Calculations on Li2ScMgSnSb (P3m1) with DFT (r2SCAN) (remark: without scattering by electrons; metallic, and in good metals electrons carry most of the heat; the lattice part leaves out scattering by electrons, so may be too high) yield a lattice thermal conductivity along a at 300 K by the Boltzmann equation in r2SCAN of 2.12 W/(m K), a lattice thermal conductivity along b at 300 K by the Boltzmann equation in r2SCAN of 2.12 W/(m K), a lattice thermal conductivity along c at 300 K by the Boltzmann equation in r2SCAN of 2.05 W/(m K), a mean lattice thermal conductivity with one isotope of each element at 300 K by the Boltzmann equation in r2SCAN of 2.11 W/(m K) and a lattice thermal conductivity in its best direction at 300 K by the Boltzmann equation in r2SCAN of 2.12 W/(m K).
With hybrid DFT (HSE06), we obtain for Hf₃Ni₃ScTe₈Tl (Cm) a theoretical band gap of 0.6 eV.
Calculations on In₅SnTe₆ (P3̄m1) with vdW-DF-cx yield a formation energy of -0.3 eV/atom.
With DFT (r2SCAN), we obtain for CFeTh (P4₂/mmc) a largest atomic moment of 2.10 μB, a magnetisation of 0.00 T, a size of the spin polarisation at Fermi level of 0.00 % and a lead of parallel spins over the best other order of -171.2 meV per magnetic atom.
With perturbation theory (r2SCAN), we obtain for ordered ZnSb₁.₅As₀.₅ (P4₁) (temperature: 900, bands: hse06, carriers: electrons, doping: 19) an electronic permittivity, as AMSET was given it of 12.7.
With r2SCAN+U, we obtain for Al₈Mn₃O₁₆Zn (P4̄m2) (remark: the magnetic order is undecided) a largest atomic moment of 4.02 μB, a magnetisation of 0.21 T and a lead of parallel spins over the best other order of -19 meV per magnetic atom.
With AMSET without the carriers' screening of phonons (r2SCAN's bands fitted to HSE06's, with spin-orbit coupling), we obtain for Ti3Co2Cu2Sb4 (P-4m2) (temperature: 300, bands: hse06, carriers: electrons, doping: 19) a Seebeck coefficient with 10¹⁹ electrons per cm³ at 300 K by AMSET of -377 μV/K.
Calculations on GeH₂K₂ (P1̄) with r2SCAN, for the best-conducting or the mean polarisation yield a photon energy at which transitions between bands give an ε2 of 1 for the best-conducting or the mean polarisation of 3.45 eV and an energy of the lowest plasmon for the best-conducting or the mean polarisation of 1.61 eV.